Simulation summary

Within MS2, HgSnS₂ (#186) (remark: doubtful: it includes the strain energy of another functional's geometry) is found to have a heat of formation of -0.16 eV per atom.
Cu2Al (C2/m) was studied in EAM (force field) (remark: doubtful: it relaxed to a cell whose proportions differ from the given one's by over 8%), where its V/N equals 13.5 Å^3/atom.